Calculated properties

the gas-phase dissociation La(OH)(OEt)2 → La(OEt)2 + OH was studied in PBE0-D3(BJ)//ωB97X-D3(BJ) (remark: not checked against measurements), where its bond dissociation energy at 0 K equals 4.95 eV. the gas-phase dissociation SeH(NHtBu) → Se(NHtBu) + H was studied in CCSD(T)//ωB97X-D3(BJ) (remark: not checked against measurements), where its bond dissociation energy at 0 K equals 2.76 eV. the gas-phase dissociation GeMe3Et → GeMe2Et + CH3 was studied in CCSD(T)//ωB97X-D3(BJ) (remark: not checked against measurements), where its bond dissociation energy at 0 K equals 3.48 eV. Within CCSD(T)//ωB97X-D3(BJ), the gas-phase dissociation SiCl3(NHtBu) → SiCl2(NHtBu) + Cl (remark: not checked against measurements) is found to have a bond dissociation energy at 0 K of 4.77 eV. the gas-phase dissociation NbCl5(SMe2) → NbCl5 + Me2S was studied in PBE0-D3(BJ)//ωB97X-D3(BJ) (remark: not checked against measurements), where its bond dissociation energy at 0 K equals 0.89 eV. the removal of CF3 from gaseous Nb(CF3)Cl4 to leave NbCl4 was studied in ωB97M-V//ωB97X-D3(BJ) (remark: not checked against measurements), where its bond dissociation energy at 0 K equals 1.41 eV. Within PBE0-D3(BJ)//ωB97X-D3(BJ), the gas-phase dissociation MoCl4(thf)2 → MoCl3(thf)2 + Cl (thf: tetrahydrofuran) (remark: not checked against measurements) is found to have a bond dissociation energy at 0 K of 2.98 eV. the gas-phase dissociation SbMe2(tBu) → SbMe2 + tBu was studied in B2GP-PLYP-D3(BJ)//ωB97X-D3(BJ) (remark: not checked against measurements), where its bond dissociation energy at 0 K equals 2.15 eV.